- Al2CuCo3Hf2 (P3m1): r2SCAN meta-GGA (remark: metallic, and in good metals electrons carry most of the heat) bulk over shear modulus 1.81, longitudinal sound speed 5.17 km/s, transverse sound speed 2.92 km/s, mean sound speed 3.25 km/s, Debye temperature 395 K, minimum lattice thermal conductivity 1.0 W/(m K)
- Ru3NiP8 (P2/m): r2SCAN meta-GGA (remark: metallic, and in good metals electrons carry most of the heat) bulk over shear modulus 1.49, longitudinal sound speed 7.69 km/s, transverse sound speed 4.57 km/s, mean sound speed 5.06 km/s, Debye temperature 620 K, minimum lattice thermal conductivity 1.6 W/(m K)
- RuY3Sr (P6_3/mmc): r2SCAN meta-GGA (remark: metallic, and in good metals electrons carry most of the heat) bulk over shear modulus 1.50, longitudinal sound speed 3.64 km/s, transverse sound speed 2.16 km/s, mean sound speed 2.39 km/s, Debye temperature 223 K, minimum lattice thermal conductivity 0.43 W/(m K)
- orthorhombic MnP (Pnma): r2SCAN meta-GGA (remark: metallic, and in good metals electrons carry most of the heat) bulk over shear modulus 0.92, longitudinal sound speed 6.71 km/s, transverse sound speed 4.47 km/s, mean sound speed 4.89 km/s, Debye temperature 630 K, minimum lattice thermal conductivity 1.6 W/(m K)
- PbRb2Br4 (Pbam): r2SCAN+rVV10 bulk over shear modulus 2.33, longitudinal sound speed 2.48 km/s, transverse sound speed 1.29 km/s, mean sound speed 1.45 km/s, Debye temperature 128 K, minimum lattice thermal conductivity 0.25 W/(m K)
- CaNbB2O6 (R-3): r2SCAN meta-GGA bulk over shear modulus 2.50, longitudinal sound speed 7.18 km/s, transverse sound speed 3.66 km/s, mean sound speed 4.11 km/s, Debye temperature 548 K, minimum lattice thermal conductivity 1.6 W/(m K)
- Ga8MnY2 (P4/mmm): r2SCAN meta-GGA (remark: metallic, and in good metals electrons carry most of the heat) bulk over shear modulus 1.55, longitudinal sound speed 4.60 km/s, transverse sound speed 2.71 km/s, mean sound speed 3.00 km/s, Debye temperature 338 K, minimum lattice thermal conductivity 0.80 W/(m K)
- Mg5CaAs4 (P-3m1): r2SCAN meta-GGA bulk over shear modulus 1.78, longitudinal sound speed 5.37 km/s, transverse sound speed 3.04 km/s, mean sound speed 3.38 km/s, Debye temperature 358 K, minimum lattice thermal conductivity 0.81 W/(m K)